Computed values

According to r2SCAN+U, MnTi3(PO4)6 (R3) has a number of electrons in occupied 2p states per O atom of 4.9 and an occupied O 2p band centre relative to EF of -2.92 eV. According to r2SCAN+rVV10, orthorhombic SiS2 (Ibam) has a bulk modulus B of 17 GPa. At the r2SCAN meta-GGA level, Pd7La3P4 (C2/m) shows an imaginary part of the interband dielectric function at 3 eV of 13 and an imaginary part of the interband dielectric function at 5 eV of 8.2. At the r2SCAN meta-GGA level, Ba3Gd2O5Br2 (I4/mmm) shows an electron density-of-states effective mass of 0.78 mₑ, a conduction band effective density of states Nc at 300 K of 1.7e+19 cm^-3, an energy of the next same-spin conduction band above the lowest conduction band of 0.18 eV, a hole effective mass of 1.7 mₑ, a valence band DOS mass of 6.5 mₑ and a Nv at 300 K of 4.2e+20 cm^-3. According to r2SCAN meta-GGA, Y3Ag2Si4 (C2/m) has a reflectance at a wavelength of 450 nm of 46 %, a reflectance at a wavelength of 550 nm of 49 %, a reflectance at a wavelength of 633 nm of 48 % and a reflectance at a wavelength of 650 nm of 48 %. At the HSE06 hybrid DFT level, Tc2CaO8 (P-3m1) shows a computed VBM–CBM gap of 4.55 eV. According to r2SCAN meta-GGA, TaSr5N4F2 (Amm2) has a C11 of 117 GPa, a C12 of 49.6 GPa, a C13 of 36.4 GPa, a C22 of 98.4 GPa, a C23 of 38.5 GPa and a C33 of 145 GPa. According to r2SCAN meta-GGA, Mg3Pd2AgIn3 (P-62m) has a closest Pd–In contact distance of 2.76 Å, a closest Ag–In contact distance of 2.85 Å and a closest Mg–Pd contact distance of 2.93 Å. At the r2SCAN meta-GGA level, IrRhHf2Ge2 (Pmc2_1) shows an imaginary part of the interband dielectric function at 3 eV of 17 and an imaginary part of the interband dielectric function at 5 eV of 10. According to r2SCAN meta-GGA, ZnLi2NaF6 (C2/c) has a distance to the convex hull of 44 meV per atom, an atomization energy per atom of 3.72 eV per atom and a volumetric mass density of 3.12 g/cm^3. At the r2SCAN meta-GGA level, AgCu3Ti8 (P4/mmm) shows a closest Ti–Cu contact distance of 2.68 Å, a NN Ti–Ti separation of 2.79 Å and a closest Ti–Ag contact distance of 2.91 Å. At the r2SCAN meta-GGA level, Mn2LaGeSi (I4mm) shows a logarithmic derivative of the magnetic moment with respect to volume of 0.60 and a bulk modulus of elasticity of 82.3 GPa. At the r2SCAN+rVV10 level, ScBaTe2F (P4/mmm) shows an electron effective mass of 0.30 mₑ. At the r2SCAN+rVV10 level, Pt2Te3Se (C2/m) shows a worst-axis resistivity scaling figure of merit ρ0 × λ of 29.7 ×10⁻¹⁶ Ω m². According to r2SCAN+U, BiCuNiO4 (Imma) has a heat of formation of -0.96 eV per atom. At the r2SCAN meta-GGA level, CeLi2P2 (P-3m1) shows an average Li Bader charge of 0.87 e, an average Ce Bader charge of 1.71 e and an average P Bader charge of -1.72 e. According to r2SCAN shifted to the HSE06 gap, TaCs2F7 (C2/c) has a long-wavelength limit of the optical refractive index n∞ of 1.52, an optical dielectric constant of 2.30, a real refractive index (589 nm) of 1.53, a Δn (long-wavelength limit) of 0.026, a double refraction for 589 nm light of 0.027 and an Abbe number Vd of 80. At the HSE06 hybrid DFT level, HgBa2O2Br2 (C2/m) shows a computed VBM–CBM gap of 4.97 eV. According to r2SCAN meta-GGA, elpasolite YNaCs2F6 (Fm-3m) has a splitting of the top two valence bands of 0.00 eV. According to r2SCAN meta-GGA, Pt4MgGe2 (P4_2/mnm) has a computed band gap in the presence of spin-orbit coupling of 0.00 eV. According to r2SCAN meta-GGA, LuCaNaH6 (P-6) has a closest Lu–H contact distance of 2.16 Å, a closest Na–H contact distance of 2.22 Å and a closest Ca–H contact distance of 2.29 Å. According to r2SCAN+rVV10, C23H29O4P (P1) has a C44 of 3.7 GPa, a C55 of 5.8 GPa, a C66 of 3.2 GPa, a C14 of -1.1 GPa, a C15 of 0.5 GPa and a C16 of 0.9 GPa. At the r2SCAN meta-GGA level, ZnPbTl2F6 (R-3) shows a heat of formation of -2.29 eV per atom. According to r2SCAN meta-GGA, PdRuNb6 (I4/mmm) has an imaginary part of the interband dielectric function at 3 eV of 19 and an imaginary part of the interband dielectric function at 5 eV of 14. According to r2SCAN+rVV10 shifted to the HSE06 gap, CaYAuTe3 (Cmcm) has a computed absorption onset energy minus bandgap of 0.27 eV, an optical absorption edge at 10 μm⁻¹ (direct transitions only) of 2.46 eV, an optical absorption coefficient for vertical transitions at a wavelength of 589 nm of 5.3 per μm and an ideal solar cell efficiency for a 0.5 μm thick absorber with direct absorption only of 24.5 %. According to r2SCAN+rVV10, AlBa2SiP (P2_1/m) has a linear pressure coefficient of Eg of 2.7 meV/GPa, a computed dE_g/d ln V of -0.09 eV, a computed volume deformation potential of the minimum direct band gap of 1.89 eV and a bulk modulus of elasticity of 32.2 GPa. According to r2SCAN meta-GGA, Ba2SnGe (Amm2) has a reflectance at a wavelength of 450 nm of 47 %, a reflectance at a wavelength of 550 nm of 41 %, a reflectance at a wavelength of 633 nm of 42 % and a reflectance at a wavelength of 650 nm of 41 %. According to r2SCAN+rVV10, BiAgFr2I6 (Fm-3m) has a computed VBM–CBM gap of 1.04 eV. According to r2SCAN meta-GGA, Ni4SrP2 (Cmmm) has an average Sr Bader charge of 1.43 e, an average Ni Bader charge of 0.01 e and an average P Bader charge of -0.74 e. At the r2SCAN+rVV10 level, PtZr6Cl15 (Im-3m) shows a μ_Pt of 0.06 μ_B and a μ_Zr of 0.09 μ_B. According to r2SCAN meta-GGA, alpha-Rh2As has a shear modulus of 79.7 GPa, an E-modulus of 212 GPa, a transverse contraction ratio of 0.33, a volumetric mass density of 10.1 g/cm^3, a bulk modulus of elasticity of 211 GPa and a universal elastic anisotropy (AU) of 0.78. At the r2SCAN meta-GGA level, CuSc4S2 (Cmcm) shows a computed VBM–CBM gap of 0.00 eV.